Computed values

At the DFT-PBEsol level, Sn2GeSi3N8 [Cc, #9] shows a conduction-band effective mass of 0.36 mₑ.

According to DFT-PBEsol, Hf3Ti2C2N3 [R-3m, #166] has a D(E) averaged from about 0.4 eV below to about 0.4 eV above EF of 0.293 states/eV per atom.

According to DFT-PBEsol, Cu-site In in L12 PdCu3 [Pm-3m, #221] (1 out of 24) has a D(E) averaged from about 0.4 eV below to about 0.4 eV above EF of 0.320 states/eV per atom.

According to DFT-PBEsol, SnZrBr6 [R-3, #148] has an E_form of -1.30 eV per atom.

According to DFT (r2SCAN), the (110) surface of TiPt2CuAl2 [P2/m] (3.8 Å film) (remark: doubtful) has a D(E) averaged from about 0.2 eV below to about 0.2 eV above EF of 0.691 states/eV per atom.

At the EAM (force field) level, PdPt2CoNi [P4mm, #99] shows an atomic volume of 13.2 Å³/atom.

At the DFT (r2SCAN) level, the (10-10) face of hexagonal Laves phase MgIr2 (t_film = 4.5 Å) shows a surface formation energy of 1.99 J/m2.

At the DFT (r2SCAN) level, PtPd3P [C2/m, #12] shows an a of 7.825 angstrom, a lattice constant b of 7.842 angstrom, a lattice parameter c of 5.298 angstrom, a calculated density of 11.99 g/cm³, a mean nearest-neighbor separation of 2.387 angstrom and a conventional unit cell angle β of 111.7 degrees.

At the DFT (r2SCAN) level, Co-site Si in Heusler FeCo2Ge [Fm-3m, #225] (1 out of 16) shows a substitution energy E_sub of 2.61 eV.

At the BEEF-vdW level, a neutral Ti-on-Al antisite in Ti7Al6 [R-3m, #166] (52-atom host supercell) shows a D(E) averaged from about 0.4 eV below to about 0.4 eV above EF of 0.928 states/eV per atom.

According to DFT (LDA), InGa3Al3Sb7 [P1] has a calculated widest gap in the density of states around EF of 0.592 eV and a calculated HOMO-LUMO gap of 0.592 eV.

At the DFT (r2SCAN) level, a neutral Mo-site vacancy (site 2 of 7) in W3Mo13 [Amm2, #38] (32-atom host supercell) shows a mean outward NN displacement Δr around the defect of -0.014 angstrom and a maximum displacement of a host atom from its unrelaxed position of 0.030 angstrom.